Simulation summary

compound & symmetry & case & method & remark & principal value of A(²⁵Mg) with the lowest magnitude [MHz] & ²⁵Mg HFC principal component A_ii (middle in magnitude) [MHz] & largest-magnitude ²⁵Mg A-tensor eigenvalue [MHz] \\
\hline
hexagonal BN & - & Mg_B-Mg_B, at the measured lattice, charge -1, spin 1/2, about C1 symmetry, nucleus: Mg with 4 N at 1.92 to 2.27 Å, part of the defect, 1.92 Å from the atom with the most spin & HSE06 hybrid DFT & this charge is never the stable one; the isotropic part lacks core polarization & -1.41 & 3.34 & 3.54 \\
monoclinic HfO2 & - & Mg_Hf-Cu_i, charge +2, spin 1/2, about C1 symmetry, nucleus: Mg with 7 O at 2.02 to 2.44 Å and 1 Cu at 2.49 Å, part of the defect, 2.15 Å from the atom with the most spin & HSE06 hybrid DFT & the isotropic part lacks core polarization & 1.44 & 2.36 & 2.38 \\
AlN & - & Mg_Al-V_N, charge +1, spin 1/2, about Cs symmetry, nucleus: Mg with 3 N at 1.99 to 2.01 Å, part of the defect, 3.33 Å from the atom with the most spin & HSE06 hybrid DFT & the isotropic part lacks core polarization & -5.77 & -5.83 & -11.4 \\
MgO & - & B_Mg-V_O, charge +2, spin 1/2, about Cs symmetry, nucleus: Mg with 5 O at 2.03 to 2.10 Å, with the most spin & HSE06 hybrid DFT & the isotropic part lacks core polarization & -16.4 & -16.4 & -22.1 \\
bixbyite In2O3 & - & Ge_In-Mg_In, charge +1, spin 1/2, on the In site with 6 O at a mean 2.18 Å and the In site with 6 O at a mean 2.19 Å, about C1 symmetry, nucleus: Mg with 6 O at 2.09 to 2.28 Å, part of the defect, 2.12 Å from the atom with the most spin & HSE06 hybrid DFT & a lower, rearranged state exists; the isotropic part lacks core polarization & 3.29 & 3.95 & 4.05 \\
beta-Si3N4 & P63/m, #176 & Mg_Si-Si_N, charge -2, spin 1/2, on the N site with 3 Si at a mean 1.74 Å, about Cs symmetry, nucleus: Mg with 4 N at 1.89 to 2.29 Å and 1 Si at 2.46 Å, part of the defect, 2.46 Å from the atom with the most spin & HSE06 hybrid DFT & the isotropic part lacks core polarization & -6.03 & -6.10 & -13.7 \\